First-principles data

| formula | space group | system | theory | remark | result | experimental value |
|---|---|---|---|---|---|---|
| Sr₂CuGa | R3m, no. 160 | (112̄0) facet, 6.5 Å thin film | DFT-PBEsol | - | E_surf 0.70 J/m^2 | - |
| zinc-blende InP | F-43m | - | mTASK | - | calculated widest gap in the density of states around E_F 1.838 eV; calculated energy gap between occupied and unoccupied states 1.838 eV | band gap 1.42 eV (zincblende, direct) |
| BaYAu₂ | P4/mmm, no. 123 | substitutional Ag impurity at the Au site, 1/16 substitution | r2SCAN+SOC | - | N(E) within ~0.4 eV of E_F 0.700 states/eV per atom | - |
| Ru₂NiAl₂ | I4mm, no. 107 | (110) facet, 6.2 Å thin film | PET-OMat-S (machine-learned potential) | - | E_surf 1.88 J/m^2 | - |
| LaYNi₂Ge₄ | Amm2, no. 38 | (110) facet, 7.4 Å thin film | DFT-r2SCAN | - | ⟨d_NN⟩ 2.488 Å; distance between the top and bottom atomic planes of the slab 6.019 Å; shortest interatomic distance 2.242 Å | - |
| Mg₂HgZnTe₄ | P3m1, no. 156 | (112̄0) facet, 11.2 Å thin film | SG4 | - | EA 3.78 eV | - |
| Pt3Cu2In | Cmmm | (010) surface, 18.1 Å film | DFT-HSE06 | doubtful: it includes the strain energy of another functional's geometry | E_surf 1.42 J/m^2 | - |
| InGaAs₂ | Amm2, no. 38 | (010) facet, 8.2 Å thin film | SG4 | - | N(E) within ~0.2 eV of E_F 0.383 states/eV per atom | - |
| NaGaTe₂ | C2/m, no. 12 | - | WC | - | N(E) within ~0.4 eV of E_F 0.377 states/eV per atom | - |
| Al₆C₃N₂ | R3̄m, no. 166 | substitutional As impurity at the Al site (next to 3 C), 1/18 substitution | TM | doubtful: the moment doesn't fit the electron count, so bands are partly filled on this k-mesh | total magnetic moment per cell 0.700 Bohr magnetons; maximum atom-resolved spin moment 0.018 Bohr magnetons | - |
| RaBe₂P₂ | I4/mmm, no. 139 | (100) facet, 7.5 Å thin film | r2SCAN+D3(BJ)-ATM | - | E_surf 0.88 J/m^2 | - |
| MgLaCuZn | F4̄3m, no. 216 | substitutional Ca impurity at the Mg site, 1/8 substitution | DFT-HSE06 | doubtful | substitutional energy 0.44 eV | - |
| titanium(III) oxybromide (TiOBr) | Pmmn, no. 59 | substitutional Se impurity at the Br site, 1/8 substitution | rVV10 | - | substitutional energy 0.89 eV | - |
| W₂Si₃Ge | Amm2, no. 38 | (010) facet, 4.6 Å thin film | DFT-PBEsol | - | E_surf 2.29 J/m^2 | - |
| diiron silicide (Fe₂Si) | P3̄m1, no. 164 | substitutional Al impurity at the Fe site (next to 3 Fe and 5 Si), 1/24 substitution | PET-OMat-S (machine-learned potential) | - | substitutional energy 0.92 eV | - |
| Sc₆Au₅Ga | C2/m, no. 12 | neutral N interstitial defect, 36-atom supercell, elemental reference states | GAM | doubtful: it includes the strain energy of another functional's geometry | formation energy 0.11 eV | - |
| Zr2Cu2Zn | P4/mbm | Hg substituting for Zn, 1 in 6 | DFT-r2SCAN | - | substitutional energy -0.17 eV | - |
| Ti₃Cu₄ | I4/mmm, no. 139 | substitutional Cd impurity at the Ti site (10-fold site), 1/15 substitution | r2SCAN+rVV10 | - | substitutional energy 0.87 eV | - |
| Ba₂CaRuO₆ | Fm3̄m, no. 225 | - | HSEsol | not the ground state | total magnetic moment per atom 0.20 Bohr magnetons per atom | - |
| WSiC₂ | R3m, no. 160 | substitutional Ge impurity at the C site (site 3 of 8), dopant: Ge, 3.12% | DFT-r2SCAN | doubtful: the cells may differ in a second way, such as a distortion that only some of them made, so their differences needn't come from the stated change | N(E) within ~0.4 eV of E_F 0.254 states/eV per atom | - |
| Mg₃AuZn₂ | P4/mmm, no. 123 | substitutional Al impurity at the Zn site, 1/8 substitution | optPBE-vdW | - | substitutional energy 0.23 eV | - |
| Nb₂₀LiGa₁₅ | Amm2, no. 38 | - | DFT-r2SCAN | - | unit-cell edge length a 10.86 Å; b-axis length 13.82 Å; lattice parameter c 7.931 Å | - |
| TiNiAl₅ | P4/mmm, no. 123 | - | DFT-r2SCAN | - | N(E) within ~0.4 eV of E_F 0.439 states/eV per atom | - |
| Pt₇Pd | Fm3̄m, no. 225 | substitutional Al impurity at the Pt site (next to 12 Pt), 1/28 substitution | DFT-PBEsol | - | N(E) within ~0.4 eV of E_F 1.370 states/eV per atom | - |
| scheelite-type LuVO4 | I41/a | (101) surface, 4.5 Å film | DFT-r2SCAN | - | EA 3.54 eV | - |
| CaRhAl₁₁ | P1̄, no. 2 | neutral C interstitial defect, 26-atom supercell, elemental reference states | DFT-PBEsol | - | formation energy 0.35 eV | - |
| CaCu2As2 | Cmme | Co substituting for Cu (5-fold site), 1 in 12 | DFT-r2SCAN | - | unit-cell edge length a 5.910 Å; b-axis length 5.906 Å; lattice parameter c 9.996 Å; ⟨d_NN⟩ (dopant site, 5-fold coordination) 2.322 Å; lattice volume change on a per-atom basis -0.826 % | - |
| Cu₂ZnO₄ | Fd3̄m, no. 227 | - | DFT-r2SCAN | - | formation enthalpy -0.95 eV/atom | - |
| Ca₂HfThBr₁₂ | Pmm2, no. 25 | neutral Br vacancy (site 3 of 8), 32-atom supercell, elemental reference states | PET-OMat-S+D3(BJ) (machine-learned potential) | - | formation energy 3.17 eV | - |
| La₅Pb₃Sb | P6₃/mcm, no. 193 | - | DFT-r2SCAN | - | unit-cell edge length a 9.851 Å; lattice parameter c 7.342 Å | - |
| BaSrS₂O₈ | P3̄m1, no. 164 | substitutional N impurity at the O site (1-fold site), 1/24 substitution | rMS-RPBEl | doubtful: the run may have ended in a false, metastable or unconverged electronic or spin state | calculated widest gap in the density of states around E_F 4.543 eV; calculated energy gap between occupied and unoccupied states 0.000 eV | - |
| CsRb2TcO4 | I-42m | - | DFT-PBEsol | - | maximum zone-centre vibrational frequency of the computational cell 783.6 cm-1 | - |